Computed values

With harmonic transition-state theory on rev-vdW-DF2, we obtain for the surface reaction AlF₃_ads → AlF₂_ads + F_ads on single-crystal Ru(0001) (remark: this method missed its lab check on barriers) a log10 of the forward rate coefficient in s⁻¹ at 200 °C of 3.0, a log10 of the forward rate coefficient in s⁻¹ at 300 °C of 4.8, a log10 of the forward rate coefficient in s⁻¹ at 400 °C of 6.1, a lg(k_rev/s⁻¹) at 300 °C, site-normalised, unit coverages of 11.6 and a log10 of the fraction of gas-phase collisions with the surface that lead to reaction at 300 °C of 0.0.

With harmonic transition-state theory on r2SCAN+rVV10//rev-vdW-DF2, we obtain for the surface step N₂H₄* + F* → NH₂NH* + HF* on the (321) face of molybdenum (remark: the same calculation in rev-vdW-DF2 missed its lab check on barriers) a log10 of the forward rate constant in s⁻¹ at 200 °C, per site at unit coverages of -1.2, a log10 of the forward rate constant in s⁻¹ at 300 °C, per site at unit coverages of 1.4, a log10 of the forward rate constant in s⁻¹ at 400 °C, per site at unit coverages of 3.2 and a lg(k_rev/s⁻¹) at 300 °C, site-normalised, unit coverages of 10.1.

With harmonic transition-state theory on rev-vdW-DF2, we obtain for the surface reaction SiI₂_ad → SiI_ad + I_ad on Si-precovered, Si-terminated C54-TiSi₂(111) (17.6 Si_ad nm⁻²) (A = 1.36 nm²) (remark: this method missed its lab check on clean surfaces' barriers; the surface itself rearranges; the layer rearranges into a lower form than its reference; the layer has a lower arrangement that the search missed; the search may have missed a lower arrangement of the layer) a log10 of the forward rate coefficient in s⁻¹ at 200 °C of 7.6, a log10 of the forward rate coefficient in s⁻¹ at 300 °C of 8.5, a log10 of the forward rate coefficient in s⁻¹ at 400 °C of 9.2 and a lg(k_rev/s⁻¹) at 300 °C, site-normalised, unit coverages of 4.3.

Calculations on the surface reaction CH₃CH(CH₃)OH* → CH₃CH(CH₃)O* + H* on the Al-terminated γ-TiAl(110) surface with harmonic transition-state theory on optB88-vdW//rev-vdW-DF2 (remark: the same calculation in rev-vdW-DF2 missed its lab check on barriers) yield a log10 of the forward rate coefficient in s⁻¹ at 200 °C of 10.7, a log10 of the forward rate coefficient in s⁻¹ at 300 °C of 11.1, a log10 of the forward rate coefficient in s⁻¹ at 400 °C of 11.4, a lg(k_rev/s⁻¹) at 300 °C, site-normalised, unit coverages of -0.6 and a log10 of the fraction of gas-phase collisions with the surface that lead to reaction at 300 °C of 0.0.

Calculations on the reaction Ni(dmap)* + O* → Ni(CH3N(CH2)CH2CH(CH3)O)* + OH* on Ni(111) (dmap: 1-dimethylamino-2-propoxide) with harmonic transition-state theory on RPBE//rev-vdW-DF2 yield a log10 of the forward rate constant in s⁻¹ at 200 °C, per site at unit coverages of -2.5, a log10 of the forward rate constant in s⁻¹ at 300 °C, per site at unit coverages of 0.2, a log10 of the forward rate constant in s⁻¹ at 400 °C, per site at unit coverages of 2.2 and a lg(k_rev/s⁻¹) at 300 °C, site-normalised, unit coverages of 5.5.

With harmonic transition-state theory on rev-vdW-DF2, we obtain for the reaction Rh(acac)(CO)* → Rh(CO)* + acac* on Al/Rh-terminated RhAl(110) (acac: acetylacetonate) (remark: this method missed its lab check on barriers) a log10 of the forward rate coefficient in s⁻¹ at 200 °C of 5.6, a log10 of the forward rate coefficient in s⁻¹ at 300 °C of 7.0, a log10 of the forward rate coefficient in s⁻¹ at 400 °C of 8.0 and a lg(k_rev/s⁻¹) at 300 °C, site-normalised, unit coverages of 9.9.

With harmonic transition-state theory on r2SCAN+rVV10//rev-vdW-DF2, we obtain for the reaction Ni(EtCp)* → Ni(cyclo[C(CHCH3)CHCHCHCH])* + H* on Si-terminated NiSi2(111) (remark: the same calculation in rev-vdW-DF2 missed its lab check on barriers) a log10 of the forward rate coefficient in s⁻¹ at 200 °C of 4.4, a log10 of the forward rate coefficient in s⁻¹ at 300 °C of 6.0 and a log10 of the forward rate coefficient in s⁻¹ at 400 °C of 7.2.

With harmonic transition-state theory on optB88-vdW//rev-vdW-DF2, we obtain for the CH₂C(CH₂)NC(CH₃)NCCH₂* → CH₃C(N)NC(CH₂)CH₂* + CH₂C* reaction on nickel-terminated δ-Ni₂Si(100) (axes b < a < c) (remark: the same calculation in rev-vdW-DF2 missed its lab check on barriers) a log10 of the forward rate coefficient in s⁻¹ at 200 °C of 0.1, a log10 of the forward rate coefficient in s⁻¹ at 300 °C of 2.5, a log10 of the forward rate coefficient in s⁻¹ at 400 °C of 4.2 and a lg(k_rev/s⁻¹) at 300 °C, site-normalised, unit coverages of 1.0.

With harmonic transition-state theory on RPBE//rev-vdW-DF2, we obtain for the loss of one H atom from adsorbed CH₃CH(CH₃)NCHCNCH(CH₃)CH₃ to the Co/Si-terminated CoSi(100) surface, leaving CH₃CH(CH₃)NCCHNC(CH₃)CH₃* and H* a log10 of the forward rate coefficient in s⁻¹ at 200 °C of 2.4, a log10 of the forward rate coefficient in s⁻¹ at 300 °C of 4.1, a log10 of the forward rate coefficient in s⁻¹ at 400 °C of 5.4 and a lg(k_rev/s⁻¹) at 300 °C, site-normalised, unit coverages of 9.4.

Calculations on the reaction AlH(CH3)2* → Al(CH3)2* + H* on Al-terminated θ-CuAl2(001) precovered with 2.2 acac per nm² (1.83 nm² cell, acac: acetylacetonate) with harmonic transition-state theory on RPBE//rev-vdW-DF2 (remark: the surface itself rearranges; the layer rearranges into a lower form than its reference; the layer has a lower arrangement that the search missed; counts from the reactant's rearranged layer) yield a log10 of the forward rate coefficient in s⁻¹ at 200 °C of 8.0, a log10 of the forward rate coefficient in s⁻¹ at 300 °C of 8.9 and a log10 of the forward rate coefficient in s⁻¹ at 400 °C of 9.6.

With harmonic transition-state theory on r2SCAN+rVV10//rev-vdW-DF2, we obtain for the reaction Rh(acac)(CO)2* → Rh(CO)2* + acac* on Rh(111) precovered with 23.5 B per nm² (1.57 nm² cell, acac: acetylacetonate) (remark: the same calculation in rev-vdW-DF2 missed its lab check on clean surfaces' barriers; the surface itself rearranges; the layer has a lower arrangement that the search missed; the saddle has no imaginary mode on a rigid slab; the search may have missed a lower arrangement of the layer; the slab's lower magnetic state isn't used; may be too fast, as any rise to the separated fragments isn't counted) a log10 of the forward rate coefficient in s⁻¹ at 200 °C of -11.7, a log10 of the forward rate coefficient in s⁻¹ at 300 °C of -7.3 and a log10 of the forward rate coefficient in s⁻¹ at 400 °C of -4.3.

Calculations on the formation of MoO(NH)Cl₃* and HCl* from MoO(HCl)(NH)Cl₃* on the Mo/N-terminated (001) facet of β-phase Mo₂N with harmonic transition-state theory on RPBE//rev-vdW-DF2 (remark: no saddle, as the path falls straight to the products) yield a log10 of the forward rate coefficient in s⁻¹ at 200 °C of 13.0, a log10 of the forward rate coefficient in s⁻¹ at 300 °C of 13.1, a log10 of the forward rate coefficient in s⁻¹ at 400 °C of 13.1 and a lg(k_rev/s⁻¹) at 300 °C, site-normalised, unit coverages of 0.1.

With harmonic transition-state theory on optB88-vdW//rev-vdW-DF2, we obtain for the reaction SiI* → I* + Si* on Si-terminated tetragonal MoSi2(112) (remark: the same calculation in rev-vdW-DF2 missed its lab check on barriers; the surface itself rearranges) a log10 of the forward rate coefficient in s⁻¹ at 200 °C of 12.0, a log10 of the forward rate coefficient in s⁻¹ at 300 °C of 12.0 and a log10 of the forward rate coefficient in s⁻¹ at 400 °C of 12.0.

With harmonic transition-state theory on r2SCAN+rVV10//rev-vdW-DF2, we obtain for CH₃C(C)CH(ads) → CH₃CC(ads) + CH(ads) on Mo₅Si₃(110) with Si termination (remark: the same calculation in rev-vdW-DF2 missed its lab check on barriers) a log10 of the forward rate coefficient in s⁻¹ at 200 °C of 4.8, a log10 of the forward rate coefficient in s⁻¹ at 300 °C of 6.2, a log10 of the forward rate coefficient in s⁻¹ at 400 °C of 7.2 and a lg(k_rev/s⁻¹) at 300 °C, site-normalised, unit coverages of 4.5.

With harmonic transition-state theory on optB88-vdW//rev-vdW-DF2, we obtain for the surface reaction HN(CH₃)₂_ads → CH₃NHCH₂_ads + H_ads on single-crystal Cu(111) (remark: the same calculation in rev-vdW-DF2 missed its lab check on barriers) a log10 of the forward rate coefficient in s⁻¹ at 200 °C of 0.8, a log10 of the forward rate coefficient in s⁻¹ at 300 °C of 3.0, a log10 of the forward rate coefficient in s⁻¹ at 400 °C of 4.6, a lg(k_rev/s⁻¹) at 300 °C, site-normalised, unit coverages of 10.2 and a log10 of the fraction of gas-phase collisions with the surface that lead to reaction at 300 °C of -6.2.

With harmonic transition-state theory on rev-vdW-DF2, we obtain for splitting of chemisorbed HCN into adsorbed CN and a hydrogen adatom on Si-terminated CoSi₂(111) (remark: this method missed its lab check on barriers) a log10 of the forward rate coefficient in s⁻¹ at 200 °C of 2.0, a log10 of the forward rate coefficient in s⁻¹ at 300 °C of 4.0, a log10 of the forward rate coefficient in s⁻¹ at 400 °C of 5.4, a lg(k_rev/s⁻¹) at 300 °C, site-normalised, unit coverages of 5.2 and a log10 of the fraction of gas-phase collisions with the surface that lead to reaction at 300 °C of -1.7.